{"compound": "MnO(OH) (manganese oxyhydroxide)", "space_group": "Cm, #8", "method": "r2SCAN, at 0 K, by one route", "spontaneous polarization Ps [μC/cm²]": 36.7}